First-principles data

DFT-HSE06 run on monoclinic ZrO2 (P21/c), C on O's site next to Nb on Zr's site, charge 0, spin 1/2, on the O site with 4 Zr at a mean 2.21 Å, about C1 symmetry, nucleus: Zr with 6 O at 2.04 to 2.32 Å and 1 C at 2.27 Å, 2.27 Å from the atom with the most spin (remark: hardly checked against measurements for such a metal; this charge is never the stable one; the isotropic part is numerically unsure by about 3 MHz; the isotropic part lacks core polarization) finished: ⁹¹Zr isotropic hyperfine coupling constant = -25.2 MHz